DFT results

Compound, Symmetry, Case, Theory, Remark, Result
aqueous H₂O₂/HF oxidation of the edge SiH(OH)-Si bond on an H-terminated Si10 cage representing Si(100), -, "3 further explicit waters, etchant at 1 mol/L, its parts already together, multistep oxidation", ωB97M-V/SMD//B3LYP-D4, this method missed its lab check, "Eel(reactant complex) − Eel(separated reactants) -43.0 kJ/mol; ΔE_elec of TS1 (Si–O formation, 5 H transfers) vs. separated reactants 7.2 kJ/mol; electronic energy of the adduct intermediate relative to the separated reactants -18.5 kJ/mol; electronic energy of the second transition state relative to the separated reactants (Si-O forms, Si-Si breaks, O-O breaks and 3 H transfers) 27.0 kJ/mol; electronic energy of the post-reaction complex with respect to the separated reactants -544.9 kJ/mol"
SiH3SiH2SiH2 adsorbed on Si-terminated NiSi2(111) precovered with 1.7 PF3 per nm², -, 1.15 nm² cell, rev-vdW-DF2, an adsorbed state may be short-lived, Bader net charge Q_ads 0.03 e; adsorption-induced work function shift Δφ 0.10 eV; highest unscaled harmonic adsorbate frequency ω_max 2156 cm⁻¹
"Si(111) surface terminated by one H per top-layer Si, after replacement of 5.2 per nm² of the H by Cl", -, "one impact of a neutral 50 eV Ar atom, incident along the normal, aimed at a point 0.1 Å from the highest Si atom, on a line that passes 0.10 Å from H 1.5 Å above the top and 0.10 Å from Si at the top, slab at 0 K, depths below the host's highest atom, negative above it", r2SCAN molecular dynamics, "one trajectory, not a mean", kinetic energy of the projectile at t = 0.8 fs 50.02 eV; kinetic energy of the projectile at t = 5 fs 49.92 eV; kinetic energy of the projectile at t = 9.2 fs 48.95 eV; kinetic energy of the projectile at t = 13.4 fs 44.17 eV; kinetic energy of the projectile at t = 17.3 fs 32.85 eV; kinetic energy of the projectile at t = 18.2 fs 30.11 eV
4H-SiC, P63mc, "Cr on C's site, 4H polytype, quasi-cubic (k) C site, neutral, 2 unpaired electrons, Cr relaxed off the site, like an interstitial beside a vacancy", HSE, "from a small supercell, whose images affect the defect strongly", d(Cr–Si) for the 4th closest Si atom among the neighbours of Cr and of its initial site 2.65 Å; longitudinal spring constant between chromium and its 4th nearest silicon atom among the neighbors of its relaxed and initial positions -0.4 eV/Å²
"ZrO₂(001) (monoclinic, clean surface)", -, "etch step *ZrBr + HBr(g) → *ZrBr-Br + H (on 1 O), where Br is shared with Zr (HBr splitting its H-Br bond; once the site has reacted with 1 HBr), 1.07 nm² cell", transition-state theory on r2SCAN+rVV10, "not checked against measurements; a lower path may exist; the saddle may be that of another motion; the surface is metastable, as it has a lower form", log10 of the elementary-step rate constant in s⁻¹ from the adsorbed state at T = 25 °C 9.2; log10 of the elementary-step rate constant in s⁻¹ from the adsorbed state at T = 250 °C 10.8; log10 of the elementary-step rate constant in s⁻¹ from the adsorbed state at T = 600 °C 11.7
bare NiO(100), -, "etch step SF4(g) → F (on 1 Ni) + SF3 (on 2 Ni and 1 O), with the surface's Ni-O parted (SF4 breaking its S-F bond), 1.38 nm² cell", HSE06-D3(BJ)//r2SCAN+rVV10, not checked against measurements; no Hubbard U; the path starts from an adduct; the saddle covers only a later part of the step, "barrier height measured from the adsorbed state 0.62 eV; ΔETS (relative to the separated reactants) -0.21 eV; effective barrier, defined as the largest rise from any state to a later state 0.62 eV"
bare Cu2O(111), -, "C atom (bonded to 3 H and N; one of 4 alike) of intact adsorbed SiMe2(NMe2)2, coverage 0.81 per nm²", r2SCAN on r2SCAN+rVV10 geometries, "another termination may be more stable; the surface is metastable, as it has a lower form", "ground-state q_Bader(C) 0.36 e; final-state partial charge on C from Bader analysis, including the charge of the core hole -0.76 e; extra electrons in the adsorbate's Bader volumes with the core hole relative to the ground state (overestimate of charge transfer) 0.14; difference between the highest and lowest initial-state C 1s shifts of like atoms 0.29 eV"
the reaction CCHCHCHC* → CHCHCHC* + C* on Ir(111) precovered with 3.9 N per nm², -, 1.03 nm² cell, optB88-vdW//rev-vdW-DF2, "the same calculation in rev-vdW-DF2 missed its lab check on clean surfaces' barriers; the barrier may be too high, as the path starts above the reactants' lowest state; the saddle has no imaginary mode on a rigid slab; the layer rearranges into a higher form than its reference, and a lower one may exist", "activation energy from the adsorbed reactant 1.86 eV; activation barrier for the back reaction starting from separately adsorbed products 0.49 eV; change in transition-state energy from the clean surface, with both energies relative to the gas 0.98 eV"
Y monomer on Pt(100), -, -, RPBE, the same calculation in r2SCAN+rVV10 missed its lab check on metal adatoms, "adatom adsorption energy E_ads (gas-phase atom as zero, negative if bound) -7.210 eV"
HfC, Fm-3m, "Ni migration by the vacancy mechanism, on C's site, paired with a vacancy of C", r²SCAN, not checked against measurements; activation energies built on it missed their lab check, "Em (3D) 3.16 eV; E_saddle,max (solute hops) − E_min (solute–vacancy pair) 1.07 eV"
Ti₂CN, I4₁/amd, "diffusion of interstitial tantalum, an ordered alloy", r²SCAN, -, net Bader charge of the Ta atom in the transition state 1.52 e; magnetic moment of Ta at the transition state 0 μB; relaxation volume ΔV_rel at the transition state 29.2 Å3; d_min(Ta-N) at the TS 1.92 Å; d_min(Ta-Ti) at the TS 2.28 Å; d_min(Ta-C) at the TS 2.46 Å
a-InGaO (In:Ga = 1:1), -, "O atom (of a hydroxyl; neighbours In at 2.16 Å (which has 5 O), In at 2.36 Å (6 O); H at 0.976 Å; 0.98 Å from the defect) at interstitial H (charge +1; as a hydroxyl; nearest metals In at 2.6 Å, In at 2.6 Å, In at 3.0 Å, In at 3.4 Å and In at 3.4 Å)", r2SCAN ΔSCF, "a learned potential made the glass; without the cell's charged background, about 0.2 eV higher per unit of positive charge", O 1s core-level binding energy shift relative to the O average in the defect-free film 1.18 eV
"fluorinated monoclinic HfO2(-111), with 18.3 F per nm²", -, "O atom (bonded to C, and to Hf of the surface) of intact adsorbed dicobalt hexacarbonyl tert-butylacetylene, coverage 0.76 per nm²", r2SCAN ΔSCF on r2SCAN+rVV10 geometries, "its lab check passed, but had no case like this; the surface is metastable, as it has a lower form; a bond of the surface opens", "O 1s CLS in the initial-state approximation, relative to the substrate peak 1.41 eV"
a-InGaO (In:Ga = 1:5), -, "Ga atom (bonded to 4 O; 3.03 Å from the defect) at interstitial H (charge -1; as H on metal; nearest metals Ga at 1.6 Å, In at 2.3 Å, Ga at 3.0 Å, In at 3.1 Å and Ga at 3.2 Å)", r²SCAN, such values missed their lab check; a learned potential made the glass; usually not the lowest form at this charge, C_Q (e²qQ/h) of ⁷¹Ga -10.4 MHz; quadrupolar asymmetry parameter ηQ 0.68
In substituting for Al at the Σ5 (310)[001] symmetric tilt grain boundary in θ-CuAl2, -, "substituting on the most open Al site, one solute atom per 0.91 nm²", r²SCAN, not checked against measurements, E_seg vs. substitutional solute in bulk CuAl₂ (E_seg < 0: segregation favored) -0.35 eV
a 4-atom Re cluster on bare TaC(100), -, "lowest form found, unreacted with the surface", GGA-PBEsol, the same calculation in r2SCAN+rVV10 missed its lab check, "Eb = [n E_adatom/slab − E_cluster/slab − (n − 1) E_slab]/n 2.03 eV; adatom detachment energy (one atom, final state an isolated adatom) 3.71 eV; energy per atom relative to the bulk metal 1.69 eV; binding energy per atom relative to free atoms (positive = bound) 7.09 eV; binding energy relative to separate adsorbed clusters of 2 and 2 atoms (positive if bound) 3.72 eV"